DFT results

r²SCAN-D4//ωB97X-D3(BJ) predicts that the gas-phase dissociation TiCpMe → TiCp + CH3 (remark: not checked against measurements; a ground state's spin is unsure) has a 0 K bond dissociation energy of 2.81 eV.

r²SCAN+rVV10 gives the 180° polarization domain wall on (11-20) in wurtzite-structure CdS (armchair IDB, +3% biaxial strain in the c-plane) an average bond length of Cd in the domain interior of 2.562 angstrom, a Cd mean bond length (domain wall) of 2.569 angstrom and a mean cadmium bond length at the transition state of the moving domain wall of 2.584 angstrom.